DFT results

amorphous ZnSnO$_{3}$ with one added Cu atom, charge -1 e, most stable site in each amorphous cell, cell-averaged | r2SCAN (remark: this method missed its lab check; a learned potential made the glass; charge or spin leaves the guest in some cells) | distance from Cu to its nearest atom 1.84 Å
an extra Cu atom in amorphous TiSi2O6, charge +1, mean over cells' lowest sites | r2SCAN (remark: this method missed its lab check; a learned potential made the glass) | distance from Cu to its nearest atom 1.84 Å
added copper atom in borosilicate glass with B:Si = 4:15, charge 0 e, most stable site in each amorphous cell, cell-averaged | r2SCAN (remark: this method missed its lab check; the glass is a bond-switching model) | distance from Cu to its nearest atom 2.15 Å
W (Im-3m, #229), W-site Cu impurity at the edge dislocation (b = 1/2⟨111⟩), b = 1/2⟨111⟩, line direction ⟨112⟩, slip plane (110), defect spacing of 7.7 Å along the line | PBEsol | distance from Cu to its nearest atom (at the core) 2.45 Å | Löwdin charge of Cu (at the core) 0.66 e | distance of its best site from the core's centre 1.0 Å | excess Voronoi volume of its best site in the clean core -2.8 %
extra Cu atom in fluorosilicate glass (SiOF) with 7% F, charge 0 e, most stable site in each amorphous cell, cell-averaged | r2SCAN (remark: this method missed its lab check; the glass is a bond-switching model) | distance from Cu to its nearest atom 2.19 Å
copper interstitial in hydrogenated silicon nitride glass (SiN:H), 20 at.% hydrogen, charge +1 e, most stable site in each amorphous cell, cell-averaged | r2SCAN (remark: this method missed its lab check; the glass is a bond-switching model; the guest binds to a flaw of the glass in some cells) | distance from Cu to its nearest atom 1.88 Å
gallium arsenide (GaAs) (F-43m, #216), interstitial Cu at the As-core 90° Lomer dislocation, Burgers vector 1/2⟨110⟩, line along ⟨110⟩, glide plane (001), core structure: 5/7 ring, one defect per 16.0 Å of line | r2SCAN (remark: the crystal between the cell's cores is strongly sheared) | distance from Cu to its nearest atom (in the bulk, charge +1) 2.49 Å | Löwdin charge of Cu (in the bulk, charge +1) 0.84 e
Si (Fd-3m, #227), positive (interstitial-type) Frank partial with an Cu interstitial, Burgers vector 1/3⟨111⟩, line along ⟨110⟩, fault plane (111), core structure: 5/7 ring, with every atom fourfold, one defect per 15.4 Å of line | r2SCAN | distance from Cu to its nearest atom (in the bulk, charge +1) 2.42 Å | Löwdin charge of Cu (in the bulk, charge +1) 0.88 e